1. a-InGaZnO4 (cooling rate 3 K/ps), O atom (bonded to 2 In and 1 Ga; to 2 In, 1 Ga and 1 Zn without the defect; 2.69 Å from the defect) at an O vacancy holding one H (charge +1; as H on metal; the missing O was bonded to 3 In; nearest metals In at 1.9 Å, In at 2.2 Å, In at 2.3 Å, Ga at 2.9 Å and Ga at 3.5 Å): r2SCAN (remark: not checked against measurements; a learned potential made the glass; without the cell's charged background, about 0.2 eV higher per unit of positive charge; with the core hole its sign may differ) initial-state O 1s core-level binding energy shift relative to the O average in the defect-free film -0.22 eV, ΔE_B(O 1s, initial state) with respect to the same site in the defect-free cell -0.12 eV
2. amorphous SiO2 surface with an OH density of 4.1 nm⁻², reaction O-H* + butanal → O-(butanal·H)*, supercell area of 1.45 nm²: ωB97M-V//r2SCAN+rVV10 (remark: not checked against measurements; one patch of a glass that a learned potential made; the slab has a lower form) energy change of reaction from isolated reactants to adsorbed products -0.76 eV